Calculated properties

The recoil ejection of SiCl from the surface of Cl-terminated Si(100)-(2×1) (one Cl per dimer atom) (kick 50° from the outward normal at a random open azimuth to the group SiCl as a whole, which has 3 Si-Si bonds to the surface and whose Si lies 1.94 Å below the highest atom, 1.18 nm² cell at 0 K, one trajectory after a recoil of 8.587 eV, the departing fragment being the kicked atoms with any ligands that hung on them, less any that have broken away) was studied in r2SCAN molecular dynamics (remark: may be off, as the trajectory didn't conserve energy well), where its rise of the departing fragment (at 17.38 fs) equals 0.54 Å, its rise of the departing fragment (at 38.41 fs) equals 1.01 Å, its rise of the departing fragment (at 80.35 fs) equals 1.52 Å, its rise of the departing fragment (at 148.12 fs) equals 2.01 Å, its rise of the departing fragment (at 271.34 fs) equals 2.52 Å and its rise of the departing fragment (at 501.87 fs) equals 3.01 Å.
Within r2SCAN molecular dynamics, the recoil ejection of InF from the surface of fluorinated bixbyite In2O3(111) (3.4 bridging F nm⁻²) (In at z_top − 1.50 Å (z_top = highest atom), InF kicked as one unit along the outward normal with its shared ligands, bonded to the surface via 3 In-O, 2 In-F and 2 F-In, A = 1.78 nm², T = 0 K, 12.94 eV recoil, single trajectory, fragment = kicked atoms + ligands that went with them − any that came off) is found to have a rise of the departing fragment (at 139.3 fs) of 3.53 Å, a rise of the departing fragment (at 178.28 fs) of 4.03 Å, a rise of the departing fragment (at 226.28 fs) of 4.51 Å and a rise of the departing fragment (at 289.28 fs) of 5.01 Å.
The recoil ejection of Hf from the surface of initially bare amorphous HfO2, then modified (O replaced by 2 Cl: 0.8 per nm²) (kick along the outward normal to the Hf atom, which has 5 Hf-O and 1 Hf-Cl bonds to the surface and lies 1.50 Å below the highest atom, 1.19 nm² cell at 0 K, one trajectory after a recoil of 18.69 eV, the departing fragment being the kicked atoms with any ligands that hung on them, less any that have broken away) was studied in r2SCAN molecular dynamics (remark: a learned potential made the glass), where its rise of the departing fragment (at 13.25 fs) equals 0.58 Å, its rise of the departing fragment (at 24.26 fs) equals 1.03 Å, its rise of the departing fragment (at 38.77 fs) equals 1.56 Å, its rise of the departing fragment (at 52.04 fs) equals 2.01 Å, its rise of the departing fragment (at 68.91 fs) equals 2.54 Å and its rise of the departing fragment (at 86.86 fs) equals 3.01 Å.